Simulation summary

Task: estimate the r²SCAN+rVV10 result for EtNH2 adsorbed on bare TiN(100) (coverage 0.86 per nm², intact).
Answer: shortest adsorbate–surface N–Ti distance 2.28 angstrom

Task: estimate the r²SCAN+rVV10 result for MeNH2 adsorbed on bare anatase TiO2(101) (molecular adsorption, coverage 0.86 nm⁻²).
Answer: shortest adsorbate–surface N–Ti distance 2.25 angstrom, largest C-N bond length change, adsorbed minus free molecule 0.012 angstrom, largest N-H bond length change, adsorbed minus free molecule 0.007 angstrom and largest C-H bond length change, adsorbed minus free molecule -0.006 angstrom